DFT results

* SrAl2Ge2O8 (P-3, No. 147): r2SCAN+D3(BJ)-ATM V/N 14.5 Å^3/atom
* ordered In0.5Ga0.5S (P21/m, No. 11): PET-OMAD-S (machine-learned potential) V/N 26.7 Å^3/atom
* MnCo2Sn3 intermetallic (Cmmm, No. 65): DFT (PBEsol) V/N 17.0 Å^3/atom
* In3TaO4 (indium tantalum oxide) (Imm2, No. 44): DFT (PBEsol) V/N 18.0 Å^3/atom